Simulation summary

According to r2SCAN+rVV10, an atomically thin sheet of nickel bismuth sulfide (Ni2BiS) in Pmma (1 layer) has a mean NN distance of 2.282 angstrom, a thickness excluding van der Waals radii of 3.555 angstrom, a lattice parameter a of 3.914 angstrom and a b lattice parameter of 5.386 angstrom.

According to rVV10, a sheet of InGaSe3 in C2/m (1 layer) has a mh* (harmonic average over directions) of 1.344 m₀.

According to HISS, the (110) surface of Ca5Ag in P4/mmm (10.6 Å film) has a work function of 2.8 eV.

According to HISS+SOC, the intermetallic LaAgPb(11-20) surface in P63mc (4.9 Å film) has an ionization energy of 3.9 eV.